Crystal & Space group & Functional & Remark & Result \\
\hline
Mo$_6$AlSi & P4/mmm & DFT-r2SCAN & doubtful: the cell is unstable against strain in DFT & C11 198.7 GPa; C12 282.6 GPa; C13 217.7 GPa; C33 271.6 GPa; C44 72.86 GPa \\
Cs$_2$TlBiCl$_6$ & Fm-3m & DFT-r2SCAN & - & C11 45.61 GPa; C12 5.58 GPa; C44 0.16 GPa; arithmetic mean of the Voigt and Reuss shear moduli 4.73 GPa; E$_{VRH}$ 13.10 GPa \\
BaS & P6$_3$mc & DFT-PBEsol & doubtful: the cell is unstable against strain in DFT & C11 34.96 GPa; C12 59.04 GPa; C13 6.70 GPa; C33 46.32 GPa; C44 9.49 GPa \\
Cu & Im-3m & MACE-MPA-0 (machine-learned potential) & - & C11 117.5 GPa; C12 131.5 GPa; C44 94.66 GPa \\